Computed values

## NiSnBi (R-3m)
DFT-PBEsol results
bulk modulus: 62 GPa

## ordered Mg0.5Cd0.5S0.75Se0.25 (Pmmm)
MACE-MPA-0 (machine-learned potential) results
bulk modulus: 72 GPa

## SrNiGe3 (I4mm)
PET-OMat-S (machine-learned potential) results
bulk modulus: 73 GPa

## W2Mo4C5Si (P3m1)
PET-OMat-S (machine-learned potential) results
bulk modulus: 315 GPa

## KCuH2 (I-42d)
DFT-PBEsol results
bulk modulus: 35 GPa

## B8P6SbAs (Amm2)
GFN1-xTB (tight binding) results
bulk modulus: 154 GPa

## HfVW2O10 (Cm)
PET-OMat-S (machine-learned potential) results
bulk modulus: 171 GPa

## PdSnF6 (P-31c)
SevenNet-0 (machine-learned potential) results
remark: doubtful: the cell is unstable against strain in DFT
bulk modulus: 28 GPa

## Sr4SbAsBr2 (I-4m2)
DFT-PBEsol results
bulk modulus: 29 GPa

## KNa2CrO4 (I-42m)
DFT-PBEsol results
bulk modulus: 44 GPa

## Cs2ZnSnTe2Se2 (C2)
DFT (LDA) results
bulk modulus: 24 GPa

## ordered Cu2ZnGeS2Te1.5Se0.5 (P1)
PET-OMAD-S (machine-learned potential) results
bulk modulus: 67 GPa

## Rh4Ni (Immm)
DFT-PBEsol results
bulk modulus: 283 GPa

## V4WRu (Cmmm)
MACE-MPA-0 (machine-learned potential) results
bulk modulus: 253 GPa

## NbRh3In2 (P4/mmm)
DFT-PBEsol results
bulk modulus: 193 GPa

## Au2SiO3 (Cc)
MACE-MPA-0 (machine-learned potential) results
bulk modulus: 76 GPa

## YMn3Ga4O12 (Im-3)
DFT-r2SCAN results
remark: not the ground state
bulk modulus: 221 GPa

## ordered Ba0.5Sr0.125Ca0.375Te (R-3m)
PET-MAD-S 1.6 (machine-learned potential) results
bulk modulus: 35 GPa

## La2MnReIn10 (I4/mmm)
SevenNet-0 (machine-learned potential) results
bulk modulus: 53 GPa

## LaRhGa (P4/nmm)
PET-MAD-S 1.6 (machine-learned potential) results
bulk modulus: 50 GPa

## Ca5MgTe6 (C2/m)
SevenNet-l3i5 (machine-learned potential) results
bulk modulus: 36 GPa

## Cd2Sn2Bi3Sb (C2)
PET-MAD-S 1.6 (machine-learned potential) results
bulk modulus: 38 GPa

## Co2ZrGe2 (I4/mmm)
DFT-PBEsol results
bulk modulus: 179 GPa

## Cu2C3S3 (P-1)
DFT-PBEsol results
bulk modulus: 61 GPa